Computed values

r2SCAN with HSE06 band edges predicts that O-site N (N_{O}) in trigonal Cd7MgO8 in #156 (site 1b at 1/3 2/3 0.89, in the growth that favours it most) has a defect formation energy E^f for a mid-gap Fermi level of 3.19 eV.
DFT-HSE06 gives the Mg–O complex (Mg_{Si}–O_{i}) in β-Si3N4 (remark: Mg_Si–O_i can rearrange into a lower defect) a metastable (-2/-3) triple acceptor level above the valence band of 3.90 eV and a metastable (-2/-3) triple acceptor level below the conduction band of 1.87 eV.
DFT-r2SCAN gives the rhombohedral SiB6 (0001) surface in #166 (terminated by 3 B, with 3 B beneath) a WF of 5.08 eV.
DFT-r2SCAN gives the (112) surface of La2Ni4GaSb3 in P-4m2 (ending in NiSb over La2Ni2GaSb) a surface energy per unit area of 1.05 J/m².
DFT-r2SCAN gives the (011) surface of Y2IrO6 in P21/c (ending in O over Y, O and O) a surface energy per unit area of 0.83 J/m².
r2SCAN on a learned potential's paths gives Cu migration by the vacancy mechanism in CuZrTiSe4 in Imma (path: the easiest) a migration energy barrier of 0.64 eV.
DFT-r2SCAN predicts that a random alloy of CaZn2.5Ni2.5 in P6/mmm has an average first-neighbour Zn–Zn interatomic distance of 2.58 angstrom, an average Zn–Ni bond length of 2.49 angstrom and an average first-neighbour Ni–Ni interatomic distance of 2.46 angstrom.
DFT-r2SCAN predicts that the Ge–N complex (Ge_{Zr}–N_{O}) in m-ZrO2 has an energy of the lowest-lying structure found with net charge -1 and pair distance 3.88 Å, referenced to the closest pair of 0.33 eV, an energy of the lowest-lying structure found with net charge -1 and pair distance 4.05 Å, referenced to the closest pair of 0.47 eV, an energy of the lowest-lying structure found with net charge -1 and pair distance 4.27 Å, referenced to the closest pair of 0.30 eV, an energy of the lowest-lying structure found with net charge -1 and pair distance 4.4 Å, referenced to the closest pair of 0.36 eV, an energy of the lowest-lying structure found with net charge -1 and pair distance 4.47 Å, referenced to the closest pair of 0.46 eV and an energy of the lowest-lying structure found with net charge -1 and pair distance 4.52 Å, referenced to the closest pair of 0.28 eV.
r2SCAN+rVV10 predicts that stannite Cu2CdSiTe4 in I-42m has a theoretical band gap of 0.75 eV.
DFT-HSE06 predicts that interstitial Cr diffusion in monoclinic Ga2O3 in #12 (β-phase, charge state +3, unpaired electrons: 3) (remark: In r2SCAN a form with the displaced host atom further from the guest, or the host further rearranged, lies up to 0.3 eV below the lowest compact form; By the program's test, r2SCAN's top is a crossing of two electronic states, and not a smooth saddle) has an Em along [0 0 1] of 1.44 eV.
RPA+ on r2SCAN's orbitals predicts that interstitial S diffusion in ZnO (charge state 0) (remark: this method missed its lab check) has a 3D migration barrier of 0.80 eV.
DFT-HSE06 gives the C–Ga complex (C_{As}–Ga_{As}) in GaAs a (+1/0) donor level above the valence band of 0.15 eV, a donor ionization energy (+1/0) of 1.20 eV, an acceptor ionization energy (0/-1) of 0.33 eV, a (0/-1) acceptor level below the conduction band of 1.02 eV, a (-1/-2) double acceptor level above the valence band of 0.79 eV and a (-1/-2) double acceptor level below the conduction band of 0.56 eV.